{"formula": "monoclinic HfO2", "sg": "P21/c", "case": "C on O's site next to Nb on Hf's site, charge +3, on the O site with 3 Hf at 2.04 to 2.14 Å, atom: Nb with 6 O at 1.96 to 2.29 Å and 1 C at 2.02 Å, part of the defect", "xc": "r2SCAN ΔSCF", "remark": "such values missed their lab check, which had only other elements", "Nb 3d binding energy minus that of niobium substituting for hafnium in charge state +1 [eV]": -0.47, "initial-state term of ΔEB(Nb 3d) (reference: Nb on the Hf site, defect charge +1) [eV]": -0.46, "final-state component of the Nb 3d CLS (vs. Nb_Hf with q = +1) [eV]": -0.01}
{"formula": "zinc-blende GaAs", "case": "carbon at the arsenic position neighboring sulfur at the arsenic position, charge 0, Cs symmetry, local vibrational mode: the highest of 3, mainly a stretch of Ga-C", "xc": "HSE06 at r2SCAN's lattice", "harmonic frequency calculated in the 64-atom host supercell with one k-point [cm^-1]": 587}